Relaxed structures from a DFT study of these cases:
- H2 adsorbed on amorphous HfO2 with 6.7 OH per nm², carrying the product of O-H* + CoCp2 → O-Co(C5H5)* + CpH
- the reaction Co(C5H5)* + H2 → CoH(C5H5)* + H* (with that H on an atom that held the fragment) on amorphous HfO2 with 6.7 OH per nm², carrying the product of O-H* + CoCp2 → O-Co(C5H5)* + CpH
- the reaction Co(C5H5)* + H2 → CoH* + CpH on amorphous HfO2 with 6.7 OH per nm², carrying the product of O-H* + CoCp2 → O-Co(C5H5)* + CpH

They can include metastable forms and reference structures, such as a clean host or a free molecule. Learned potentials proposed many of the starting structures, and made any amorphous part.

A slab (C5CoH18Hf28O63, net moment 3 μB), relaxed in r2SCAN+rVV10 with the first 49 atoms held:
115
Lattice="11.0452 0 0 -0.3012 10.8186 0 0 0 30" pbc="T T F"
H 3.936 6.808 6
O 4.147 7.473 6.655
H 0.503 1.544 7.021
H 2.618 3.776 7.005
O 1.034 0.885 7.479
O 1.971 3.436 7.627
H 6.892 8.544 7.691
O 1.544 9.102 7.87
O 9.528 8.735 8.066
Hf 3.057 7.979 8.209
H 4.377 10.627 8.22
O 2.018 6.307 8.3
O 4.565 9.685 8.312
O 6.901 8.257 8.61
Hf -0.088 9.996 8.559
O 10.165 4.413 8.75
Hf 2.333 1.742 8.914
O 4.261 1.958 8.916
Hf 1.026 4.792 8.981
H 6.879 6.044 8.958
O 9.872 0.572 9.287
O 6.962 5.309 9.578
O 7.571 2.533 9.751
Hf 8.725 8.243 9.782
O 1.72 0.124 9.932
Hf 5.617 9.168 10.042
O 1.548 3.061 10.13
Hf 8.717 4.309 10.109
O 3.958 7.954 10.117
Hf 5.618 2.347 10.356
O 9.403 6.454 10.389
O 10.53 9.066 10.431
O 5.564 0.263 10.567
Hf 8.797 1.012 10.78
O 7.66 9.826 10.836
O 0.983 5.385 10.872
O 5.046 4.194 10.951
O 6.887 7.56 10.973
O 9.74 2.813 11.216
Hf 6.206 5.764 11.69
O 1.466 8.172 11.661
Hf 0.733 10.249 11.7
Hf -0.152 6.857 11.828
Hf 0.517 3.438 11.92
O 7.726 4.499 11.956
O 4.279 2.079 12.061
O 6.846 1.814 12.203
Hf 3.387 7.977 12.179
O 5.192 9.052 12.168
O 9.957 0.16 12.264
O 0.982 1.478 12.341
O 4.175 6.114 12.335
O 2.795 10.178 12.548
Hf 5.151 0.301 12.644
O 10.297 5.042 12.597
Hf 7.39 8.7 12.739
Hf 4.032 3.991 12.788
O 9.416 8.091 12.797
O 2.083 3.895 13.15
O 6.747 6.889 13.463
O 6.697 10.458 13.481
Hf 7.483 3.129 13.603
O 5.789 4.272 13.613
O 0.459 9.904 13.734
O 0.404 6.869 13.922
Hf 10.785 1.057 13.987
O -0.077 3.154 14.216
O 3.022 8.115 14.247
O 8.866 1.733 14.267
O 4.432 0.162 14.529
Hf 10.233 5.157 14.582
O 8.288 4.707 14.806
Hf 10.169 8.603 14.757
O 7.95 8.764 14.832
Hf 2.271 10.102 14.761
H 5.802 4.919 14.908
O 3.209 5.21 15.007
Hf 7.907 0.136 15.134
O 1.56 1.224 15.071
O 6.57 1.869 15.068
Hf 1.846 3.308 15.133
O 3.886 2.868 15.184
Hf 7.439 6.706 15.362
Hf 1.935 6.805 15.371
O 9.627 10.522 15.395
O 9.475 6.842 15.628
O 0.755 5.043 15.82
O 5.871 5.362 15.837
O 1.003 8.611 15.876
Hf 4.947 1.384 16.117
Hf 4.182 4.602 16.734
O 3.116 10.734 16.714
O 6.241 10.71 16.698
H 8.826 2.981 16.816
O 6.674 7.689 16.951
H 6.137 9.779 16.971
O 2.361 3.538 17.215
O 3.013 6.43 17.185
H 2.797 0.013 17.442
O 5.145 2.871 17.474
H 6.064 7.159 17.474
H 1.673 4.082 17.615
C 8.595 3.18 17.854
H 8.872 5.399 18.002
H 2.958 6.891 18.023
Co 6.532 3.757 18.487
C 8.58 4.466 18.466
O 5.11 5.184 18.549
H 8.061 1.17 18.654
C 8.202 2.227 18.824
H 5.132 5.967 19.1
C 8.169 4.296 19.821
C 7.921 2.914 20.032
H 8.071 5.079 20.558
H 7.585 2.464 20.953

A slab (C5CoH20Hf28O63, net moment 1 μB), relaxed in r2SCAN+rVV10 with the first 49 atoms held:
117
Lattice="11.0452 0 0 -0.3012 10.8186 0 0 0 30" pbc="T T F"
H 3.936 6.808 6
O 4.147 7.473 6.655
H 0.503 1.544 7.021
H 2.618 3.776 7.005
O 1.034 0.885 7.479
O 1.971 3.436 7.627
H 6.892 8.544 7.691
O 1.544 9.102 7.87
O 9.528 8.735 8.066
Hf 3.057 7.979 8.209
H 4.377 10.627 8.22
O 2.018 6.307 8.3
O 4.565 9.685 8.312
O 6.901 8.257 8.61
Hf -0.088 9.996 8.559
O 10.165 4.413 8.75
Hf 2.333 1.742 8.914
O 4.261 1.958 8.916
Hf 1.026 4.792 8.981
H 6.879 6.044 8.958
O 9.872 0.572 9.287
O 6.962 5.309 9.578
O 7.571 2.533 9.751
Hf 8.725 8.243 9.782
O 1.72 0.124 9.932
Hf 5.617 9.168 10.042
O 1.548 3.061 10.13
Hf 8.717 4.309 10.109
O 3.958 7.954 10.117
Hf 5.618 2.347 10.356
O 9.403 6.454 10.389
O 10.53 9.066 10.431
O 5.564 0.263 10.567
Hf 8.797 1.012 10.78
O 7.66 9.826 10.836
O 0.983 5.385 10.872
O 5.046 4.194 10.951
O 6.887 7.56 10.973
O 9.74 2.813 11.216
Hf 6.206 5.764 11.69
O 1.466 8.172 11.661
Hf 0.733 10.249 11.7
Hf -0.152 6.857 11.828
Hf 0.517 3.438 11.92
O 7.726 4.499 11.956
O 4.279 2.079 12.061
O 6.846 1.814 12.203
Hf 3.387 7.977 12.179
O 5.192 9.052 12.168
O 9.953 0.158 12.268
O 0.977 1.476 12.339
O 4.177 6.115 12.332
O 2.795 10.176 12.548
Hf 5.15 0.301 12.644
O 10.301 5.042 12.605
Hf 7.398 8.708 12.732
Hf 4.028 3.995 12.784
O 9.42 8.089 12.794
O 2.083 3.877 13.145
O 6.758 6.891 13.462
O 6.698 10.46 13.478
Hf 7.482 3.131 13.607
O 5.786 4.275 13.607
O 0.461 9.902 13.734
O 0.401 6.871 13.931
Hf 10.79 1.059 13.991
O -0.075 3.158 14.23
O 3.028 8.107 14.245
O 8.869 1.738 14.263
O 4.435 0.153 14.53
Hf 10.228 5.161 14.591
O 8.282 4.71 14.805
Hf 10.177 8.599 14.758
O 7.965 8.775 14.822
Hf 2.271 10.096 14.763
H 5.785 4.953 14.872
O 3.205 5.183 14.983
Hf 7.916 0.138 15.129
O 1.569 1.222 15.069
O 6.573 1.869 15.076
Hf 1.85 3.313 15.138
O 3.895 2.851 15.204
Hf 7.417 6.732 15.357
Hf 1.952 6.794 15.375
O 9.636 10.524 15.397
O 9.455 6.849 15.643
O 0.756 5.053 15.829
O 5.85 5.398 15.804
O 1.011 8.602 15.876
Hf 4.957 1.354 16.127
Hf 4.215 4.551 16.713
O 3.123 10.706 16.713
O 6.253 10.689 16.688
O 6.49 7.774 16.846
H 8.52 2.967 16.855
H 6.16 9.739 16.916
H 5.621 7.422 17.064
O 2.36 3.552 17.216
O 3.1 6.435 17.155
O 5.108 2.824 17.507
H 2.517 10.78 17.456
H 1.684 4.112 17.615
C 8.312 3.18 17.895
H 8.646 5.38 18.015
H 2.98 6.79 18.039
C 8.351 4.454 18.491
Co 6.419 3.683 18.568
O 5.108 5.093 18.562
H 7.647 1.195 18.71
H 5.462 5.954 18.797
C 7.833 2.245 18.88
C 7.885 4.317 19.847
H 2.918 5.312 19.982
C 7.622 2.946 20.099
H 2.268 5.592 20.214
H 7.763 5.125 20.554
H 7.255 2.525 21.022

A slab (C5CoH20Hf28O63, net moment 1 μB), relaxed in r2SCAN+rVV10 with the first 49 atoms held:
117
Lattice="11.0452 0 0 -0.3012 10.8186 0 0 0 30" pbc="T T F"
H 3.936 6.808 6
O 4.147 7.473 6.655
H 0.503 1.544 7.021
H 2.618 3.776 7.005
O 1.034 0.885 7.479
O 1.971 3.436 7.627
H 6.892 8.544 7.691
O 1.544 9.102 7.87
O 9.528 8.735 8.066
Hf 3.057 7.979 8.209
H 4.377 10.627 8.22
O 2.018 6.307 8.3
O 4.565 9.685 8.312
O 6.901 8.257 8.61
Hf -0.088 9.996 8.559
O 10.165 4.413 8.75
Hf 2.333 1.742 8.914
O 4.261 1.958 8.916
Hf 1.026 4.792 8.981
H 6.879 6.044 8.958
O 9.872 0.572 9.287
O 6.962 5.309 9.578
O 7.571 2.533 9.751
Hf 8.725 8.243 9.782
O 1.72 0.124 9.932
Hf 5.617 9.168 10.042
O 1.548 3.061 10.13
Hf 8.717 4.309 10.109
O 3.958 7.954 10.117
Hf 5.618 2.347 10.356
O 9.403 6.454 10.389
O 10.53 9.066 10.431
O 5.564 0.263 10.567
Hf 8.797 1.012 10.78
O 7.66 9.826 10.836
O 0.983 5.385 10.872
O 5.046 4.194 10.951
O 6.887 7.56 10.973
O 9.74 2.813 11.216
Hf 6.206 5.764 11.69
O 1.466 8.172 11.661
Hf 0.733 10.249 11.7
Hf -0.152 6.857 11.828
Hf 0.517 3.438 11.92
O 7.726 4.499 11.956
O 4.279 2.079 12.061
O 6.846 1.814 12.203
Hf 3.387 7.977 12.179
O 5.192 9.052 12.168
O 9.953 0.158 12.268
O 0.978 1.476 12.34
O 4.177 6.115 12.333
O 2.796 10.176 12.547
Hf 5.15 0.301 12.643
O 10.301 5.042 12.605
Hf 7.398 8.708 12.732
Hf 4.029 3.994 12.784
O 9.42 8.089 12.794
O 2.083 3.879 13.146
O 6.758 6.891 13.461
O 6.698 10.46 13.479
Hf 7.481 3.131 13.607
O 5.786 4.276 13.607
O 0.46 9.902 13.734
O 0.4 6.87 13.931
Hf 10.79 1.059 13.991
O -0.074 3.158 14.23
O 3.027 8.107 14.246
O 8.869 1.738 14.264
O 4.434 0.157 14.529
Hf 10.227 5.16 14.591
O 8.281 4.71 14.806
Hf 10.177 8.6 14.758
O 7.965 8.774 14.822
Hf 2.271 10.097 14.763
H 5.782 4.955 14.874
O 3.203 5.185 14.989
Hf 7.916 0.138 15.129
O 1.569 1.222 15.069
O 6.573 1.869 15.077
Hf 1.851 3.313 15.138
O 3.895 2.852 15.204
Hf 7.417 6.732 15.357
Hf 1.949 6.795 15.375
O 9.636 10.524 15.397
O 9.455 6.849 15.642
O 0.754 5.053 15.83
O 5.848 5.399 15.804
O 1.009 8.603 15.877
Hf 4.955 1.354 16.127
Hf 4.214 4.555 16.718
O 3.126 10.702 16.71
O 6.253 10.69 16.688
H 8.508 2.949 16.846
O 6.495 7.775 16.847
H 6.159 9.74 16.916
H 5.633 7.414 17.075
O 2.359 3.553 17.218
O 3.094 6.436 17.16
O 5.105 2.827 17.508
H 2.532 10.774 17.463
H 1.678 4.115 17.605
C 8.307 3.167 17.885
H 8.651 5.366 17.992
H 2.999 6.826 18.032
C 8.355 4.444 18.475
Co 6.421 3.684 18.568
O 5.111 5.095 18.563
H 7.638 1.19 18.715
H 5.459 5.952 18.818
C 7.83 2.24 18.879
H 3.531 1.681 19.284
H 3.33 1.146 19.761
C 7.898 4.317 19.835
C 7.63 2.947 20.095
H 7.79 5.128 20.539
H 7.266 2.533 21.022

A slab (C5CoH18Hf28O63, net moment 1 μB), relaxed in r2SCAN+rVV10 with the first 49 atoms held:
115
Lattice="11.0452 0 0 -0.3012 10.8186 0 0 0 30" pbc="T T F"
H 3.936 6.808 6
O 4.147 7.473 6.655
H 0.503 1.544 7.021
H 2.618 3.776 7.005
O 1.034 0.885 7.479
O 1.971 3.436 7.627
H 6.892 8.544 7.691
O 1.544 9.102 7.87
O 9.528 8.735 8.066
Hf 3.057 7.979 8.209
H 4.377 10.627 8.22
O 2.018 6.307 8.3
O 4.565 9.685 8.312
O 6.901 8.257 8.61
Hf -0.088 9.996 8.559
O 10.165 4.413 8.75
Hf 2.333 1.742 8.914
O 4.261 1.958 8.916
Hf 1.026 4.792 8.981
H 6.879 6.044 8.958
O 9.872 0.572 9.287
O 6.962 5.309 9.578
O 7.571 2.533 9.751
Hf 8.725 8.243 9.782
O 1.72 0.124 9.932
Hf 5.617 9.168 10.042
O 1.548 3.061 10.13
Hf 8.717 4.309 10.109
O 3.958 7.954 10.117
Hf 5.618 2.347 10.356
O 9.403 6.454 10.389
O 10.53 9.066 10.431
O 5.564 0.263 10.567
Hf 8.797 1.012 10.78
O 7.66 9.826 10.836
O 0.983 5.385 10.872
O 5.046 4.194 10.951
O 6.887 7.56 10.973
O 9.74 2.813 11.216
Hf 6.206 5.764 11.69
O 1.466 8.172 11.661
Hf 0.733 10.249 11.7
Hf -0.152 6.857 11.828
Hf 0.517 3.438 11.92
O 7.726 4.499 11.956
O 4.279 2.079 12.061
O 6.846 1.814 12.203
Hf 3.387 7.977 12.179
O 5.192 9.052 12.168
O 9.953 0.158 12.268
O 0.978 1.477 12.34
O 4.177 6.115 12.334
O 2.796 10.177 12.547
Hf 5.149 0.3 12.644
O 10.301 5.042 12.605
Hf 7.398 8.709 12.732
Hf 4.028 3.994 12.783
O 9.42 8.089 12.794
O 2.083 3.879 13.145
O 6.758 6.891 13.462
O 6.697 10.46 13.478
Hf 7.482 3.131 13.606
O 5.786 4.274 13.605
O 0.461 9.903 13.734
O 0.4 6.871 13.931
Hf 10.791 1.06 13.991
O -0.074 3.158 14.231
O 3.028 8.107 14.246
O 8.87 1.738 14.262
O 4.435 0.154 14.531
Hf 10.227 5.161 14.591
O 8.281 4.711 14.805
Hf 10.177 8.6 14.758
O 7.965 8.775 14.822
Hf 2.271 10.098 14.763
H 5.781 4.953 14.869
O 3.202 5.184 14.989
Hf 7.916 0.139 15.128
O 1.57 1.222 15.068
O 6.575 1.87 15.078
Hf 1.851 3.315 15.138
O 3.896 2.852 15.203
Hf 7.416 6.731 15.357
Hf 1.951 6.795 15.376
O 9.636 10.524 15.397
O 9.454 6.849 15.643
O 0.754 5.054 15.831
O 5.847 5.398 15.8
O 1.011 8.604 15.877
Hf 4.956 1.356 16.127
Hf 4.217 4.553 16.72
O 3.123 10.707 16.714
O 6.252 10.689 16.687
H 8.529 2.984 16.839
O 6.484 7.77 16.847
H 6.158 9.739 16.916
H 5.606 7.427 17.042
O 2.36 3.554 17.217
O 3.099 6.437 17.159
O 5.106 2.825 17.51
H 2.517 10.783 17.456
H 1.679 4.115 17.607
C 8.322 3.181 17.881
H 8.653 5.379 18.034
H 3.012 6.827 18.031
C 8.359 4.446 18.497
O 5.131 5.107 18.55
Co 6.427 3.681 18.563
H 7.649 1.187 18.666
H 5.509 5.965 18.755
C 7.838 2.234 18.852
C 7.897 4.29 19.853
C 7.629 2.916 20.081
H 7.781 5.086 20.573
H 7.26 2.481 20.997

A slab (C5CoH18Hf28O63, net moment 1 μB), relaxed in r2SCAN+rVV10 with the first 49 atoms held:
115
Lattice="11.0452 0 0 -0.3012 10.8186 0 0 0 30" pbc="T T F"
H 3.936 6.808 6
O 4.146 7.474 6.655
H 0.503 1.544 7.021
H 2.618 3.776 7.006
O 1.034 0.885 7.479
O 1.971 3.436 7.627
H 6.892 8.544 7.691
O 1.544 9.102 7.87
O 9.528 8.735 8.066
Hf 3.057 7.979 8.209
H 4.377 10.627 8.22
O 2.018 6.307 8.3
O 4.565 9.685 8.312
O 6.901 8.256 8.61
Hf -0.088 9.996 8.558
O 10.165 4.413 8.75
Hf 2.333 1.742 8.914
O 4.261 1.958 8.916
Hf 1.026 4.792 8.981
H 6.879 6.044 8.958
O 9.872 0.572 9.287
O 6.962 5.309 9.578
O 7.57 2.533 9.751
Hf 8.725 8.243 9.782
O 1.72 0.124 9.932
Hf 5.617 9.168 10.042
O 1.548 3.061 10.13
Hf 8.717 4.309 10.109
O 3.958 7.954 10.117
Hf 5.618 2.347 10.356
O 9.403 6.454 10.39
O 10.53 9.066 10.431
O 5.564 0.263 10.567
Hf 8.797 1.012 10.78
O 7.66 9.826 10.836
O 0.983 5.385 10.872
O 5.046 4.194 10.951
O 6.887 7.56 10.973
O 9.74 2.813 11.216
Hf 6.206 5.764 11.69
O 1.466 8.172 11.661
Hf 0.732 10.249 11.7
Hf -0.152 6.857 11.828
Hf 0.517 3.438 11.92
O 7.726 4.499 11.956
O 4.279 2.08 12.061
O 6.846 1.814 12.203
Hf 3.387 7.977 12.179
O 5.192 9.052 12.168
O 9.953 0.158 12.268
O 0.978 1.476 12.339
O 4.177 6.115 12.334
O 2.795 10.177 12.548
Hf 5.15 0.301 12.644
O 10.3 5.042 12.604
Hf 7.398 8.708 12.732
Hf 4.029 3.994 12.784
O 9.42 8.089 12.793
O 2.083 3.88 13.145
O 6.757 6.891 13.461
O 6.698 10.46 13.478
Hf 7.481 3.131 13.607
O 5.785 4.275 13.608
O 0.46 9.902 13.734
O 0.4 6.871 13.93
Hf 10.79 1.059 13.991
O -0.074 3.158 14.228
O 3.027 8.107 14.245
O 8.869 1.738 14.263
O 4.435 0.153 14.53
Hf 10.227 5.16 14.591
O 8.281 4.71 14.806
Hf 10.176 8.6 14.758
O 7.965 8.774 14.822
Hf 2.271 10.097 14.762
H 5.781 4.954 14.878
O 3.203 5.184 14.991
Hf 7.915 0.138 15.129
O 1.568 1.222 15.068
O 6.573 1.87 15.076
Hf 1.85 3.313 15.137
O 3.894 2.852 15.203
Hf 7.417 6.73 15.357
Hf 1.949 6.795 15.375
O 9.636 10.524 15.397
O 9.455 6.849 15.641
O 0.754 5.053 15.829
O 5.848 5.399 15.808
O 1.009 8.603 15.877
Hf 4.956 1.356 16.127
Hf 4.212 4.553 16.721
O 3.122 10.708 16.713
O 6.252 10.689 16.687
H 8.505 2.969 16.841
O 6.499 7.775 16.848
H 6.158 9.739 16.915
H 5.643 7.407 17.089
O 2.357 3.55 17.216
O 3.091 6.434 17.161
O 5.108 2.825 17.507
H 2.514 10.787 17.454
H 1.677 4.11 17.607
C 8.307 3.18 17.883
H 8.642 5.379 18.005
H 2.994 6.822 18.034
C 8.352 4.453 18.481
Co 6.418 3.684 18.571
O 5.103 5.092 18.568
H 7.647 1.194 18.699
H 5.447 5.948 18.831
C 7.834 2.244 18.87
C 7.897 4.314 19.841
C 7.634 2.941 20.091
H 7.788 5.12 20.552
H 7.274 2.519 21.016

A slab (C5CoH20Hf28O63, net moment 1 μB), relaxed in r2SCAN+rVV10 with the first 49 atoms held:
117
Lattice="11.0452 0 0 -0.3012 10.8186 0 0 0 30" pbc="T T F"
H 3.936 6.808 6
O 4.146 7.474 6.655
H 0.503 1.544 7.021
H 2.618 3.776 7.006
O 1.034 0.885 7.479
O 1.971 3.436 7.627
H 6.892 8.544 7.691
O 1.544 9.102 7.87
O 9.528 8.735 8.066
Hf 3.057 7.979 8.209
H 4.377 10.627 8.22
O 2.018 6.307 8.3
O 4.565 9.685 8.312
O 6.901 8.256 8.61
Hf -0.088 9.996 8.558
O 10.165 4.413 8.75
Hf 2.333 1.742 8.914
O 4.261 1.958 8.916
Hf 1.026 4.792 8.981
H 6.879 6.044 8.958
O 9.872 0.572 9.287
O 6.962 5.309 9.578
O 7.57 2.533 9.751
Hf 8.725 8.243 9.782
O 1.72 0.124 9.932
Hf 5.617 9.168 10.042
O 1.548 3.061 10.13
Hf 8.717 4.309 10.109
O 3.958 7.954 10.117
Hf 5.618 2.347 10.356
O 9.403 6.454 10.39
O 10.53 9.066 10.431
O 5.564 0.263 10.567
Hf 8.797 1.012 10.78
O 7.66 9.826 10.836
O 0.983 5.385 10.872
O 5.046 4.194 10.951
O 6.887 7.56 10.973
O 9.74 2.813 11.216
Hf 6.206 5.764 11.69
O 1.466 8.172 11.661
Hf 0.732 10.249 11.7
Hf -0.152 6.857 11.828
Hf 0.517 3.438 11.92
O 7.726 4.499 11.956
O 4.279 2.08 12.061
O 6.846 1.814 12.203
Hf 3.387 7.977 12.179
O 5.192 9.052 12.168
O 9.967 0.163 12.26
O 0.984 1.48 12.34
O 4.169 6.116 12.326
Hf 5.169 0.302 12.635
O 10.305 5.041 12.604
O 2.801 10.177 12.559
Hf 4.009 4 12.732
O 9.418 8.101 12.784
Hf 7.386 8.68 12.757
O 2.082 3.853 13.166
O 6.782 6.869 13.482
O 6.685 10.451 13.497
Hf 7.48 3.141 13.616
O 5.752 4.247 13.573
O 0.462 9.912 13.734
O 0.396 6.878 13.92
Hf 10.792 1.069 13.99
O 8.859 1.726 14.238
O -0.078 3.159 14.247
O 3.015 8.109 14.249
O 4.427 0.199 14.53
Hf 10.199 5.161 14.592
H 5.7 5.015 14.749
Hf 10.152 8.607 14.741
O 8.272 4.69 14.783
O 7.971 8.785 14.835
Hf 2.26 10.102 14.756
O 3.152 5.187 15
Hf 7.921 0.14 15.136
O 1.578 1.235 15.078
O 6.568 1.884 15.093
Hf 1.842 3.339 15.172
O 3.897 2.881 15.343
Hf 1.905 6.819 15.373
O 9.641 10.538 15.401
Hf 7.399 6.736 15.472
O 9.466 6.863 15.614
O 5.744 5.456 15.681
O 0.725 5.059 15.844
O 1.002 8.624 15.878
Hf 4.958 1.331 16.106
Hf 4.21 4.663 16.698
O 3.131 10.686 16.717
O 6.246 10.706 16.694
O 6.387 7.95 16.76
H 6.15 9.736 16.882
H 7.669 5.443 17.121
O 2.994 6.431 17.191
O 2.373 3.632 17.266
H 5.811 7.471 17.368
H 2.516 10.748 17.453
O 5.143 2.88 17.576
H 1.704 4.225 17.629
H 3.234 7.066 17.87
H 5.907 3.094 18.124
O 5.362 5.552 18.315
H 9.795 6.841 18.375
Co 7.29 5.677 18.564
H 9.635 4.171 18.726
C 9.142 6.34 19.074
H 4.964 5.577 19.19
C 9.054 4.909 19.258
C 8.208 6.951 19.943
H 8.013 8.009 20.021
C 8.06 4.653 20.226
H 7.75 3.682 20.581
C 7.508 5.913 20.625
H 6.716 6.055 21.347

A slab (C5CoH20Hf28O63, net moment 1 μB), relaxed in r2SCAN+rVV10 with the first 49 atoms held:
117
Lattice="11.0452 0 0 -0.3012 10.8186 0 0 0 30" pbc="T T F"
H 3.936 6.808 6
O 4.147 7.473 6.655
H 0.503 1.544 7.021
H 2.618 3.776 7.005
O 1.034 0.885 7.479
O 1.971 3.436 7.627
H 6.892 8.544 7.691
O 1.544 9.102 7.87
O 9.528 8.735 8.066
Hf 3.057 7.979 8.209
H 4.377 10.627 8.22
O 2.018 6.307 8.3
O 4.565 9.685 8.312
O 6.901 8.257 8.61
Hf -0.088 9.996 8.559
O 10.165 4.413 8.75
Hf 2.333 1.742 8.914
O 4.261 1.958 8.916
Hf 1.026 4.792 8.981
H 6.879 6.044 8.958
O 9.872 0.572 9.287
O 6.962 5.309 9.578
O 7.571 2.533 9.751
Hf 8.725 8.243 9.782
O 1.72 0.124 9.932
Hf 5.617 9.168 10.042
O 1.548 3.061 10.13
Hf 8.717 4.309 10.109
O 3.958 7.954 10.117
Hf 5.618 2.347 10.356
O 9.403 6.454 10.389
O 10.53 9.066 10.431
O 5.564 0.263 10.567
Hf 8.797 1.012 10.78
O 7.66 9.826 10.836
O 0.983 5.385 10.872
O 5.046 4.194 10.951
O 6.887 7.56 10.973
O 9.74 2.813 11.216
Hf 6.206 5.764 11.69
O 1.466 8.172 11.661
Hf 0.733 10.249 11.7
Hf -0.152 6.857 11.828
Hf 0.517 3.438 11.92
O 7.726 4.499 11.956
O 4.279 2.079 12.061
O 6.846 1.814 12.203
Hf 3.387 7.977 12.179
O 5.192 9.052 12.168
O 9.963 0.165 12.262
O 0.986 1.481 12.344
O 4.175 6.12 12.335
Hf 5.148 0.299 12.642
O 10.294 5.044 12.598
O 2.796 10.186 12.551
Hf 7.389 8.688 12.746
Hf 4.027 3.983 12.792
O 9.416 8.099 12.816
O 2.073 3.915 13.139
O 6.771 6.881 13.453
O 6.705 10.456 13.483
Hf 7.486 3.138 13.591
O 5.8 4.29 13.575
O 0.46 9.912 13.736
O 0.414 6.869 13.921
Hf 10.788 1.061 13.988
O -0.073 3.158 14.218
O 8.865 1.737 14.265
O 3.023 8.125 14.253
O 4.451 0.149 14.535
Hf 10.252 5.159 14.583
O 8.296 4.721 14.817
H 5.731 5.048 14.779
Hf 10.179 8.608 14.764
Hf 2.274 10.111 14.764
O 7.914 8.744 14.881
O 3.193 5.226 14.987
Hf 7.894 0.149 15.133
O 1.564 1.232 15.072
O 6.57 1.888 15.061
O 3.897 2.88 15.073
Hf 1.858 3.326 15.124
Hf 7.477 6.671 15.371
Hf 1.942 6.811 15.383
O 9.611 10.519 15.388
O 9.511 6.844 15.637
O 5.803 5.49 15.706
O 0.761 5.043 15.83
O 1 8.629 15.874
Hf 4.919 1.444 16.084
Hf 4.228 4.666 16.719
O 3.129 10.769 16.712
O 6.219 10.773 16.714
H 8.567 2.779 16.882
H 5.98 9.888 17.021
O 2.414 3.548 17.187
O 3.012 6.435 17.195
O 6.921 7.328 17.226
H 2.826 0.062 17.453
O 5.103 2.925 17.461
H 1.726 4.085 17.597
H 7.546 7.87 17.714
C 8.339 3.077 17.896
H 8.836 5.249 17.879
H 3.13 6.94 18.001
H 5.868 6.131 18.179
C 8.46 4.384 18.406
O 5.324 5.335 18.361
Co 6.474 3.783 18.465
H 7.482 1.217 18.814
C 7.752 2.257 18.923
H 3.424 1.761 19.26
H 3.223 1.229 19.741
C 7.946 4.379 19.752
C 7.562 3.055 20.084
H 7.859 5.243 20.393
H 7.129 2.731 21.017

A slab (C5CoH20Hf28O63, net moment 1 μB), relaxed in r2SCAN+rVV10 with the first 49 atoms held:
117
Lattice="11.0452 0 0 -0.3012 10.8186 0 0 0 30" pbc="T T F"
H 3.936 6.808 6
O 4.147 7.473 6.655
H 0.503 1.544 7.021
H 2.618 3.776 7.005
O 1.034 0.885 7.479
O 1.971 3.436 7.627
H 6.892 8.544 7.691
O 1.544 9.102 7.87
O 9.528 8.735 8.066
Hf 3.057 7.979 8.209
H 4.377 10.627 8.22
O 2.018 6.307 8.3
O 4.565 9.685 8.312
O 6.901 8.257 8.61
Hf -0.088 9.996 8.559
O 10.165 4.413 8.75
Hf 2.333 1.742 8.914
O 4.261 1.958 8.916
Hf 1.026 4.792 8.981
H 6.879 6.044 8.958
O 9.872 0.572 9.287
O 6.962 5.309 9.578
O 7.571 2.533 9.751
Hf 8.725 8.243 9.782
O 1.72 0.124 9.932
Hf 5.617 9.168 10.042
O 1.548 3.061 10.13
Hf 8.717 4.309 10.109
O 3.958 7.954 10.117
Hf 5.618 2.347 10.356
O 9.403 6.454 10.389
O 10.53 9.066 10.431
O 5.564 0.263 10.567
Hf 8.797 1.012 10.78
O 7.66 9.826 10.836
O 0.983 5.385 10.872
O 5.046 4.194 10.951
O 6.887 7.56 10.973
O 9.74 2.813 11.216
Hf 6.206 5.764 11.69
O 1.466 8.172 11.661
Hf 0.733 10.249 11.7
Hf -0.152 6.857 11.828
Hf 0.517 3.438 11.92
O 7.726 4.499 11.956
O 4.279 2.079 12.061
O 6.846 1.814 12.203
Hf 3.387 7.977 12.179
O 5.192 9.052 12.168
O 9.953 0.158 12.268
O 0.978 1.476 12.339
O 4.177 6.115 12.333
O 2.796 10.176 12.547
Hf 5.15 0.301 12.644
O 10.3 5.042 12.605
Hf 7.398 8.708 12.732
Hf 4.028 3.994 12.783
O 9.42 8.088 12.794
O 2.083 3.879 13.146
O 6.758 6.891 13.462
O 6.698 10.46 13.478
Hf 7.481 3.131 13.608
O 5.785 4.275 13.607
O 0.46 9.902 13.734
O 0.401 6.871 13.93
Hf 10.79 1.059 13.991
O -0.074 3.158 14.229
O 3.027 8.107 14.245
O 8.869 1.739 14.264
O 4.434 0.157 14.529
Hf 10.228 5.16 14.591
O 8.282 4.71 14.806
Hf 10.177 8.6 14.758
O 7.965 8.774 14.822
Hf 2.271 10.098 14.761
H 5.782 4.955 14.874
O 3.203 5.184 14.991
Hf 7.916 0.138 15.128
O 1.569 1.222 15.068
O 6.574 1.869 15.078
Hf 1.851 3.313 15.139
O 3.894 2.851 15.206
Hf 7.418 6.731 15.357
Hf 1.95 6.795 15.376
O 9.636 10.524 15.397
O 9.455 6.848 15.642
O 0.754 5.054 15.83
O 5.848 5.399 15.805
O 1.009 8.603 15.876
Hf 4.956 1.354 16.129
Hf 4.215 4.554 16.72
O 3.121 10.703 16.708
O 6.253 10.685 16.685
H 8.509 2.962 16.835
O 6.495 7.774 16.849
H 6.16 9.734 16.911
H 5.632 7.411 17.074
O 2.358 3.553 17.218
O 3.098 6.441 17.159
O 5.108 2.828 17.506
H 2.523 10.771 17.458
H 1.678 4.113 17.609
C 8.311 3.171 17.877
H 8.65 5.369 18.003
H 3.012 6.841 18.027
C 8.357 4.442 18.478
Co 6.422 3.681 18.567
O 5.113 5.095 18.563
H 7.639 1.186 18.689
H 5.466 5.951 18.813
C 7.834 2.234 18.862
H 4.941 0.027 19.464
H 4.803 0.75 19.57
C 7.902 4.302 19.838
C 7.635 2.931 20.085
H 7.795 5.107 20.55
H 7.274 2.507 21.009
